Simulation summary

- HfRh4In3 [I4/mmm]: r2SCAN n(Hf 5d) per atom summed over filled states 2.8, barycentre of the filled part of the Hf 5d band referenced to the Fermi energy -3.25 eV, n(Rh 4d) per atom summed over filled states 8.4, barycentre of the filled part of the Rh 4d band referenced to the Fermi energy -2.65 eV, n(In 5s) per atom summed over filled states 1.0, barycentre of the filled part of the In 5s band referenced to the Fermi energy -6.92 eV
- Tl3UCl7 [P1]: r2SCAN+U n(Tl 6s) per atom summed over filled states 1.9, centroid of the occupied Tl 6s PDOS (E_VBM = 0) -3.39 eV, n(Tl 6p) per atom summed over filled states 0.7, n(U 6d) per atom summed over filled states 2.1, n(U 5f) per atom summed over filled states 2.7, centroid of the occupied U 5f PDOS (E_VBM = 0) -0.78 eV
- Ag9GaAl2 [P4/mmm]: r2SCAN n(Al 3p) per atom summed over filled states 2.6, barycentre of the filled part of the Al 3p band referenced to the Fermi energy -3.53 eV
- Ta2V3Fe [R-3m]: r2SCAN n(Ta 5d) per atom summed over filled states 4.0, barycentre of the filled part of the Ta 5d band referenced to the Fermi energy -2.07 eV, n(V 3d) per atom summed over filled states 4.0, barycentre of the filled part of the V 3d band referenced to the Fermi energy -1.78 eV, n(Fe 3d) per atom summed over filled states 6.8, barycentre of the filled part of the Fe 3d band referenced to the Fermi energy -2.44 eV
- CsUPo2 [P6_3/mmc]: r2SCAN+rVV10 n(Cs 5p) per atom summed over filled states 6.0, centroid of the occupied Cs 5p PDOS (E_VBM = 0) -9.86 eV, n(U 6d) per atom summed over filled states 1.9, centroid of the occupied U 6d PDOS (E_VBM = 0) -3.24 eV, n(U 5f) per atom summed over filled states 3.2, centroid of the occupied U 5f PDOS (E_VBM = 0) -0.24 eV
- SrPd2In [Pmma]: r2SCAN n(Pd 4d) per atom summed over filled states 9.5, barycentre of the filled part of the Pd 4d band referenced to the Fermi energy -2.69 eV, n(In 5s) per atom summed over filled states 1.4, barycentre of the filled part of the In 5s band referenced to the Fermi energy -5.48 eV, n(In 5p) per atom summed over filled states 2.3, barycentre of the filled part of the In 5p band referenced to the Fermi energy -2.09 eV
- Ba4GaO [P21/m]: r2SCAN n(O 2p) per atom summed over filled states 5.3, barycentre of the filled part of the O 2p band referenced to the Fermi energy -3.76 eV
- ZrNiAl3 [P2_1/m]: r2SCAN n(Zr 4d) per atom summed over filled states 3.2, barycentre of the filled part of the Zr 4d band referenced to the Fermi energy -1.91 eV, n(Ni 3d) per atom summed over filled states 8.9, barycentre of the filled part of the Ni 3d band referenced to the Fermi energy -2.56 eV, n(Al 3p) per atom summed over filled states 2.3, barycentre of the filled part of the Al 3p band referenced to the Fermi energy -3.63 eV
- KBa2Bi2O7 [I4mm]: r2SCAN n(K 3p) per atom summed over filled states 6.0, barycentre of the filled part of the K 3p band referenced to the Fermi energy -13.48 eV, n(Ba 5p) per atom summed over filled states 5.9, barycentre of the filled part of the Ba 5p band referenced to the Fermi energy -12.38 eV, n(Bi 6s) per atom summed over filled states 1.2, barycentre of the filled part of the Bi 6s band referenced to the Fermi energy -9.64 eV
- C3H4N9O3Rb [P-1]: r2SCAN+rVV10 n(Rb 4p) per atom summed over filled states 6.0, centroid of the occupied Rb 4p PDOS (E_VBM = 0) -7.78 eV, n(C 2p) per atom summed over filled states 2.4, centroid of the occupied C 2p PDOS (E_VBM = 0) -5.20 eV, n(O 2p) per atom summed over filled states 4.6, centroid of the occupied O 2p PDOS (E_VBM = 0) -3.00 eV
- CdBe4Te5 [I-4m2]: r2SCAN+rVV10 n(Cd 4d) per atom summed over filled states 10, centroid of the occupied Cd 4d PDOS (E_VBM = 0) -8.74 eV, n(Te 5s) per atom summed over filled states 1.5, centroid of the occupied Te 5s PDOS (E_VBM = 0) -11.38 eV, n(Te 5p) per atom summed over filled states 4.3, centroid of the occupied Te 5p PDOS (E_VBM = 0) -2.86 eV
- LaYIr4 [F-43m]: r2SCAN n(Ir 5d) per atom summed over filled states 7.9, barycentre of the filled part of the Ir 5d band referenced to the Fermi energy -2.84 eV